| crystal | case | method | remark | conduction-band offset from the electrode Fermi level (P away from the interface) [eV] | conduction-band offset from the electrode Fermi level (P toward the interface) [eV] | Φ$_{p}$ (P pointing away from the interface) [eV] | E$_{F}$ − E$_{V}$ at the interface that the polarisation points towards [eV] |
|---|---|---|---|---|---|---|---|
| a shorted capacitor of tetragonal (P4mm) PbTiO3 (001) between SrO-ended SrRuO3(001) electrodes | 9 cation planes thick, ending in TiO2, cubic perovskite SrRuO3 strained to fit the film, abrupt single-domain model, polarity named as it started | r2SCAN+rVV10 | the same calculation in HSE06 missed its lab check; the film is so thin that its interfaces distort its middle; the film lost most of its polarization as it relaxed; sensitive to spin | 0.77 | 0.74 | 1.05 | 1.08 |